First-principles data

Calculations on U3Rb4O10 (Cmmm) with r2SCAN+U yield an energy above the ground-state hull of 20 meV/atom and a calculated density of 6.82 g cm⁻³.

With DFT-r2SCAN, we obtain for TbAgAs2 (Pnma) a maximum ρλ over the transport axes of 543 ×10⁻¹⁶ Ω m².

Calculations on PuRbCs2Br6 (P2_1/c) with r2SCAN+U yield a Rb quadrupolar coupling constant CQ (absolute value) of 3.04 MHz and a highest Rb NQR frequency of 1.52 MHz.

With r2SCAN+rVV10, we obtain for AuBiBaSe3 (P2_1/m) an elastic stiffness constant C46 of -1.1 GPa.

With r2SCAN+rVV10, we obtain for BiTi (P4/nmm) a zz component of the Ti electric-field-gradient tensor in its principal axis system of 3.15 ×10²¹ V/m², a quadrupole asymmetry parameter for titanium of 0.00, a Ti quadrupolar coupling constant CQ (absolute value) of 18.8 MHz, a highest Ti NQR frequency of 4.04 MHz, a zz component of the Bi electric-field-gradient tensor in its principal axis system of -26.1 ×10²¹ V/m² and a quadrupole asymmetry parameter for bismuth of 0.00.

With DFT-HSE06, we obtain for CoSr3ON2 (P4/mmm) a computed energy gap of 2.17 eV.

Calculations on HfZr2Ni3PdAs4 (Pm) with DFT-r2SCAN yield a 4d orbital population per Pd atom (occupied states) of 9.2, a DOS-weighted average of E − EF over occupied Pd 4d states of -3.81 eV, a 4s orbital population per As atom (occupied states) of 1.5, a DOS-weighted average of E − EF over occupied As 4s states of -12.26 eV, a 4p orbital population per As atom (occupied states) of 3.8 and a DOS-weighted average of E − EF over occupied As 4p states of -4.39 eV.

Calculations on Al4Ni5Zr (P4/mmm) with DFT-r2SCAN yield a CIELAB lightness L* of 71, an a* of 4, a colour coordinate b* of -2 and a metric chroma C*ab of 4.

With r2SCAN+U, we obtain for Ni2ZnRb3F9 (P-3m1) a 2p orbital population per F atom (occupied states) of 5.8 and a F 2p-band center vs. VBM (occupied states) of -2.11 eV.

Calculations on RbCsSiTeSeS (C2/m) with r2SCAN+rVV10 yield an average Bader volume of Cs of 40.2 Å³, an average Bader volume of Rb of 30.1 Å³, an average Bader volume of Si of 9.7 Å³, an average Bader volume of Te of 54.1 Å³, an average Bader volume of Se of 45.0 Å³ and an average Bader volume of S of 35.6 Å³.

Calculations on HoNiGa2 (Cmcm) with DFT-r2SCAN yield an imaginary part of the dielectric constant due to interband transitions at 3 eV of 12 and an imaginary part of the dielectric constant due to interband transitions at 5 eV of 9.0.

With r2SCAN+U+rVV10, we obtain for MnTl3Cl6 (P-1) an electron band mass of 1.10 m_e.

With r2SCAN+rVV10 shifted to the HSE06 gap, we obtain for PtSeBr2 (P-1) a computed excess of the optical onset over the energy gap of 0.07 eV, an absorption threshold for vertical transitions at α = 10 μm⁻¹ of 2.25 eV and a photovoltaic efficiency limit of a 0.5 μm film from direct optical transitions of 23.9 %.

Calculations on Sc3AsSe2 (C2/m) with DFT-r2SCAN yield an average interband dielectric loss factor ε″ over the 800–2500 nm band of 9.8.

Calculations on C10H15CaNO9P2 (P-1) with r2SCAN+rVV10 shifted to the HSE06 gap yield a refractive index at 589 nm in a direction 23° from the b axis of 1.56, a refractive index at 589 nm for light polarized at 33° to a of 1.71 and a refractive index at 34° from [001] at a wavelength of 589 nm of 1.78.

With DFT-r2SCAN, we obtain for Pd12La4P (I4mm) a mean net atomic charge of La from Bader analysis of 1.54 e, a mean net atomic charge of Pd from Bader analysis of -0.49 e and a mean net atomic charge of P from Bader analysis of -0.27 e.

Calculations on ZnZrPN (R-3m) with DFT-HSE06 yield a computed energy gap of 0.61 eV.

Calculations on PuO8I2 (P2_1/c) with DFT-HSE06 yield a computed energy gap of 3.08 eV.

Calculations on PtCo2K2O6 (C2/m) with DFT-HSE06 yield a computed minimum direct band gap of 4.07 eV and a computed band gap in the presence of spin-orbit coupling of 3.92 eV.

Calculations on NbVO4 (C2/m) with r2SCAN+U shifted to the HSE06 gap yield an absorption threshold for vertical transitions at α = 1 μm⁻¹ of 2.91 eV, a computed excess of the optical onset over the energy gap of 0.04 eV, an absorption threshold for vertical transitions at α = 10 μm⁻¹ of 3.87 eV, a direct-transition absorption coefficient α(589 nm) of 0.00 per μm and a photovoltaic efficiency limit of a 0.5 μm film from direct optical transitions of 5.4 %.

Calculations on Ga2ZnCa8 (C2/m) with DFT-r2SCAN yield a bulk elastic modulus of 26 GPa.

With r2SCAN+U, we obtain for Al2VO(BO3)2 (R32) an energy separation to the next valence band of the same spin of 0.03 eV.

Calculations on Ni2FeO2(BO3) (Pbam) with r2SCAN+U yield an asymptotic Curie temperature of -152 K. Experiment gives it a Curie-Weiss temperature of -832 K.

Calculations on BaBiCuTe3 (P21/m) with r2SCAN+rVV10 yield a G of 19.7 GPa, a Young's modulus of 49.9 GPa, a Poisson's ratio σ of 0.27, a calculated density of 6.60 g cm⁻³, a bulk modulus −V(∂P/∂V) of 35.2 GPa and a universal anisotropy index (5G_V/GR + KV/KR − 6) of 0.81.